Calculated properties

| compound | symmetry | system | theory | remark | surface energy [J/m2] |
|---|---|---|---|---|---|
| WTl2O4 | No. 2 | (001) facet | r2SCAN+rVV10 | - | 0.30 |
| Sc2Se3 | No. 70 | (102) facet | r²SCAN | - | 0.58 |
| Sn2LiTe3 | No. 123 | (101) facet | r²SCAN | perhaps lowered by a distortion | 0.20 |
| TiZnN2 | No. 115 | (100) facet | r²SCAN | - | 1.88 |
| AlIn2Zn4Li3S10 | No. 1 | (32-2) facet | r2SCAN+rVV10 | - | 0.73 |
| cation-ordered wurtzite WZn3N4 | - | (110) facet | r²SCAN | - | 1.03 |
| CaB2O4(I) | - | (001) facet | r2SCAN+rVV10 | - | 0.58 |
| CuAlSi2P4 | I-4 | (110) surface | r2SCAN+rVV10 | - | 1.44 |
| Ba4Sb2Te | No. 122 | (100) facet | r²SCAN | may be polar | 0.61 |
| Ga2PtNa | No. 62 | (001) facet | r2SCAN+rVV10 | - | 0.91 |
| GaTa | No. 63 | (010) facet | r²SCAN | - | 1.71 |
| Ag2SiO3 | P212121 | (010) surface | r²SCAN | - | 0.81 |
| Pd5Ba | No. 191 | (21-32) facet | r²SCAN | - | 1.31 |
| In2WO4 | P212121 | (012) surface | r2SCAN+rVV10 | perhaps lowered by a distortion | 0.43 |
| Be3CdS4 | No. 4 | (101) facet | r2SCAN+rVV10 | - | 0.68 |
| CaZn2N2 | P-3m1 | (10-11) surface | r²SCAN | - | 1.17 |